First-principles data

compound & space group & theory & remark & result \\
\hline
Pt$_3$Cu$_2$Ge & Cmmm & hybrid DFT (HSE06) & - & θ$_D$ from elastic constants 278.2 K \\
Ge$_2$PtSe$_3$S$_3$ & Cm & rSCAN & doubtful: it includes the strain energy of another functional's geometry & mixing enthalpy with respect to C2/m Ge$_2$PtS$_6$ and C2/m Ge$_2$PtSe$_6$ 14.86 meV atom⁻¹ \\